crystal  space group  system  theory  result
Ge3C  Cm  As substituting for Ge (site 1 of 12), 1 in 36  DFT-r2SCAN  cell parameter a 6.310 Å; b 3.650 Å; unit-cell edge length c 24.11 Å; average bond length at the dopant site (3 nearest neighbors) 2.420 Å; relative change in volume per atom 0.458 %
ordered Mg₀.₅Hg₀.₅S  R3m  P_S defect (next to 1 Hg and 3 Mg), 1 in 14  DFT-PBE  cell parameter a 4.140 Å; unit-cell edge length c 20.21 Å; average bond length at the dopant site (4 nearest neighbors) 2.497 Å; relative change in volume per atom 0.280 %
PrYH₆  P4/mmm  -  DFT-PBE  cell parameter a 3.698 Å; unit-cell edge length c 5.357 Å; mass per unit volume 5.346 g/cm³; mean NN distance 2.264 Å; mean interatomic distance between yttrium and its 8 nearest neighbouring atoms 2.245 Å
ordered Sn₀.₅Ge₀.₁₂₅Si₀.₃₇₅  Pm  Sb_Sn defect (next to 1 Ge and 3 Si), 12.5% Sb  DFT-PBE  cell parameter a 7.561 Å; b 4.308 Å; unit-cell edge length c 7.478 Å; average bond length at the dopant site (4 nearest neighbors) 2.754 Å; relative change in volume per atom 1.049 %
In₅GaN₆  P-4m2  -  DFT-PBEsol  cell parameter a 3.462 Å; unit-cell edge length c 14.78 Å; mass per unit volume 6.823 g/cm³; mean NN distance 2.113 Å; mean interatomic distance between gallium and its 4 nearest neighbouring atoms 1.998 Å
Zn₁₆Ga₂Se₃S₆Te₉  Cm  far pair  DFT-PBEsol  cell parameter a 15.08 Å; b 12.42 Å; unit-cell edge length c 9.740 Å; shortest Ga···Ga pair distance d_min 5.286 Å
ZrSnS₂Se₂  P3m1  As_S defect (next to 3 Sn), 1 in 8  PBE+D3(BJ)  cell parameter a 3.727 Å; unit-cell edge length c 11.87 Å; average bond length at the dopant site (3 nearest neighbors) 2.704 Å; relative change in volume per atom 0.085 %
ordered GeS₀.₅Se₁.₅  C2  vanadium at the Ge position (next to 2 S and 2 Se), 1 in 12  DFT-PBEsol  cell parameter a 8.042 Å; b 9.599 Å; unit-cell edge length c 8.029 Å; average bond length at the dopant site (4 nearest neighbors) 2.252 Å; relative change in volume per atom -0.614 %
WMoCuAl₅  P4/mmm  -  DFT-PBE  cell parameter a 3.789 Å; unit-cell edge length c 8.252 Å
NbReSi  P31m  -  DFT-PBE  cell parameter a 6.872 Å; unit-cell edge length c 3.309 Å
ordered InSe₀.₂₅S₀.₇₅  Pm  Br_Se defect, 1 in 4  DFT-r2SCAN  cell parameter a 4.610 Å; b 4.009 Å; unit-cell edge length c 10.95 Å; average bond length at the dopant site (3 nearest neighbors) 2.911 Å; relative change in volume per atom -1.330 %
BC8 carbon  -  Ga_C defect, 1 in 32  DFT-r2SCAN  cell parameter a 4.558 Å; relative change in volume per atom 5.802 %